Computed values

Crystal & Case & Functional & Remark & Transition level above valence band of orthorhombic Hf0.5Zr0.5O2 (+3/0) [eV] & Transition level above valence band of orthorhombic Hf0.5Zr0.5O2 (+3/-1) [eV] \\
\hline
O vacancy with added N near the interface of orthorhombic Hf0.5Zr0.5O2(100) on amorphous SiO2 & d = 0.3 Å from interface 1, in the o-Hf0.5Zr0.5O2 region & DFT-HSE06 & one site in one model; includes a wider rearrangement of the stack; this method missed its lab check & 2.19 & 2.18 \\